Calculated properties

crystal & space group & system & functional & remark & result \\
\hline
adsorbed SiClN(C(CH₃)(NCH(CH₃)₂))(CH(CH₃)₂) species on NiSi₂(111) terminated at its Si layer & - & - & optB88-vdW//rev-vdW-DF2 & the same calculation in rev-vdW-DF2 missed its lab check & formation energy, gas references CH₄, NH₃, SiH₄, HCl and H₂ 4.25 eV \\
atomic O adsorbed on clean Al(111) & - & coverage 0.91 per nm² & rev-vdW-DF2 & - & shortest O(adsorbate)-Al(surface) bond length 1.85 Å \\
the gas-phase dissociative ionization e⁻ + EtCHO → CH3CHCHO⁺ + H + 2 e⁻ & - & parent molecule: propanal & r2SCAN-D4//ωB97X-D3(BJ) & - & Eth (thermochemical, 0 K) 12.38 eV \\
amorphous SiO₂ structure of typical density obtained via bond-switching moves & - & one Ar atom, at one cell's lowest site, centred 2.89 Å from the nearest atom of the undisturbed glass, closest contact Ar to O 2.98 Å & PBE0-D3(BJ) on r2SCAN+rVV10 geometries & not checked against measurements; the glass is a bond-switching model & binding energy of the dissolved species in the host (free gas as zero, negative if bound) -0.12 eV \\
gas-phase AsH₃⁺ formation via e⁻ + AlH₃(AsH₃) → AlH₃ + AsH₃⁺ + 2e⁻ & - & - & CCSD(T)//ωB97X-D3(BJ) & not checked against measurements & Eth (thermochemical, 0 K) 10.12 eV \\
polar orthorhombic (Pca21) HfO2 with Nd on 6.25% of the cation sites and compensating vacancies on 1.56% of the O sites & - & stress-free, one quasi-random Hf30Nd2O63 cell, single domain, axis 1 the long one and 3 along the polarization as counted from fluorite & LDA & not checked against measurements & d33 -3.1 pm/V; d31 -1.1 pm/V; d32 -2.2 pm/V; d15 -1.7 pm/V; d24 7.5 pm/V; thin-film piezoelectric coefficient d33,f along c, substrate-clamped -4.22 pm/V \\
cubic ZrN & Fm3̄m & vacancy-mediated copper diffusion, on N's site, paired with a vacancy of N & r²SCAN & - & q_Bader(Cu) at the transition state -1.27 e; magnetic moment of Cu at the transition state 0.0 Bohr magnetons; transition-state relaxation volume 17.0 Å³; minimum Cu-N distance at the transition state 1.99 Å; minimum Cu-Zr distance at the transition state 2.41 Å \\
hexafluoroacetylacetone (enol) adsorbed on hydroxylated hexagonal La2O3(0001), with 10.0 OH per nm² & - & coverage 0.83 per nm², intact & ωB97M-V//r2SCAN+rVV10 & not checked against measurements; one of several forms of this termination; the surface is metastable, as it has a lower form; a bond of the surface opens & adsorption energy, negative when adsorption is favourable -2.05 eV \\
single molybdenum adatom on Ta(110) whose surface layer is a quarter Au & - & - & RPBE & not checked against measurements; the added element's arrangement is assumed & surface migration energy by the hopping mechanism, easiest direction 1.235 eV; exchange-mechanism migration barrier of the adatom at the surface 0.762 eV \\
reaction Rh(EtCp)(chd)* + O* → Rh(cyclo[C(CHCH3)CHCHCHCH])(chd)* + OH* on Rh(211) & - & chd: 1,3-cyclohexadiene & rev-vdW-DF2 & - & length of the breaking C-H bond in the transition state 1.47 Å; H–O distance in the transition state, forming bond 1.12 Å; absolute value of the transition-state imaginary frequency, frozen slab 857 cm-1; net adsorbate charge at the transition state from Bader analysis -0.37 e; zero-point energy correction to the forward activation energy -0.02 eV \\
self-trapped holes (a peroxide at charge +2) in amorphous In-Ga-Zn oxide (In:Ga:Zn = 1:1:4) & - & charge +2, as a peroxide ion, with O bonded to Zn at 1.97 Å, Zn at 2.01 Å, and O bonded to Zn at 1.95 Å, Zn at 1.95 Å & r²SCAN & a learned potential made the glass & bond length d(O-O) 1.488 Å; highest defect-mode frequency in the harmonic, fixed-host approximation 852 cm-1; Bader charge averaged over those O atoms -0.70 e \\
N(CH₃)₂* → CH₃NCH₂* + H* step on the Al-terminated γ-TiAl(110) slab & - & - & optB88-vdW//rev-vdW-DF2 & the same calculation in rev-vdW-DF2 missed its lab check & activation energy (Ea) relative to the adsorbed reactant state 1.28 eV \\
one Li atom on a free-standing h-BN sheet, one layer thick, with a 21.8° grain boundary built from 5-7 dislocation cores with B-B bonds & - & at the transition state for passing through & r2SCAN+rVV10 & - & height above the mid-plane of the sheet 0.12 Å; net Bader charge of Li 0.83 e; Hirshfeld atomic spin moment, Li 0.06 Bohr magnetons; total spin magnetic moment 1 Bohr magnetons; r_min(Li–N) 1.67 Å; r_min(Li–B) 1.75 Å \\
reaction Ru(tmm)(CO)3* → Ru(CO)3* + tmm* on Ru(0001) precovered with 7.5 H per nm² & - & 1.59 nm² cell, tmm: trimethylenemethane & rev-vdW-DF2 & this method missed its lab check on clean surfaces' barriers; DFT didn't follow the whole path; the clean surface's value is doubtful & change in transition-state energy from the clean surface, with both energies relative to the gas 0.28 eV \\
cubic Pd & Fm3̄m & chlorine interstitial, under 1 bar of Cl2, if no compound forms & RPBE on rescaled r2SCAN geometries & not checked against measurements; run without spin, though r2SCAN would give the crystal moments & log10 of the chlorine solubility (atoms per host atom) at 100 °C -50.8; log10 of the chlorine solubility (atoms per host atom) at 400 °C -30.3; log10 of the chlorine solubility (atoms per host atom) at 800 °C -20.8 \\
wurtzite AlN with Zn on 12.5% of the cation sites and W on 4.17% of the cation sites & - & stress-free, one quasi-random Al40Zn6W2N48 cell & r2SCAN+rVV10 & - & ECN of N 3.9; mean bond distance of N to its bonded neighbours 1.899 Å \\
amorphous oxide with a metal composition of In:Ga:Zn = 4:2:3 & - & In atom (bonded to 5 O; 3.64 Å from the defect) at an O vacancy holding one H (charge -1; as H on metal; the missing O was bonded to 3 In; nearest metals In at 1.4 Å, In at 2.1 Å, In at 2.3 Å, Zn at 2.9 Å and Zn at 3.3 Å) & HSE06 on r2SCAN geometries & such values missed their lab check, which had only other elements; a learned potential made the glass; it may ionize in a larger cell; metals trap two of the electrons, and in HSE06 such forms are almost never as stable as charge +1 & QCC C_Q for In-115 -174 MHz \\
gaseous SiCl2(NH2)⁻ & - & singlet, anion of: amidodichlorosilicon & ωB97X-D3(BJ) & - & ZPVE 0.776 eV; lowest normal-mode frequency (harmonic) 146 cm-1; highest ν_harm 3626 cm-1 \\
Au (single atom) / free-standing pristine 1L GaS & - & - & rev-vdW-DF2 on r2SCAN+rVV10 geometries & the same calculation in r2SCAN+rVV10 missed its lab check & Eb at the lowest-energy site, relative to the free atom (positive = bound) 1.30 eV; energy at the penetration transition state, referenced to the free atom 0.39 eV \\
cubic Ir & Fm3̄m & iridium interstitial at the 60-degree dislocation with a 1/2⟨110⟩ Burgers vector, Burgers vector 1/2⟨110⟩, line along ⟨110⟩, glide plane (111), one defect per 8.1 Å of line & GGA-PBEsol & - & distance of the lowest-energy site from the dislocation core centre 7.4 Å; excess Voronoi volume of the lowest-energy site, evaluated in the undecorated dislocation core 2.7 % \\
sinoite (Si₂N₂O) & - & phosphorus replacing silicon complexed with the hydrogen interstitial, charge -2, C1 symmetry, atom: the defect's H, with 1 N as neighbours & r²SCAN & may depend on the cell's size and k-points & d(H···O) in N–H···O (nearest facing acceptor) 1.65 Å; donor–acceptor distance d(N···O) for the closest acceptor faced by N–H 2.72 Å; N-H···O angle to the nearest acceptor that the N-H bond points toward 173 ° \\
a 6-layer stack of MoS2 in AbA BcB AbA BcB AbA BcB stacking & - & sites lettered from the bottom, anions in capitals & optB86b-vdW & not checked against measurements & interlayer spacing between layers 1 and 2 from the bottom (nearest atomic planes) 3.037 Å; interlayer spacing between layers 2 and 3 from the bottom (nearest atomic planes) 3.036 Å; interlayer spacing between layers 3 and 4 from the bottom (nearest atomic planes) 3.036 Å; interlayer spacing between layers 4 and 5 from the bottom (nearest atomic planes) 3.036 Å; interlayer spacing between layers 5 and 6 from the bottom (nearest atomic planes) 3.039 Å \\
bare monoclinic HfO2(-111) & - & ordered monolayer of the sulfonic acid C8H18O3S (R-SO3H → RSO3* + H*, R = octyl, H* on a surface anion), 4.58 molecules per nm², 2 per cell & BEEF-vdW on rev-vdW-DF2 geometries & this kind of calculation missed its lab check; such changes were mostly too negative & vacuum level shift ΔE_vac on coating, excluding band bending -0.55 eV \\
single I-for-Ti substitution 3.8 Å under the mixed Si–Ti termination of Ti5Si3(0001) & - & - & BEEF-vdW on rescaled rev-vdW-DF2 geometries & the same calculation in rev-vdW-DF2 missed its lab check on pure metals & substitutional formation energy E_f (μ_I from gaseous HI minus 1/2 H₂, μ_Ti from bulk solid Ti) 5.70 eV \\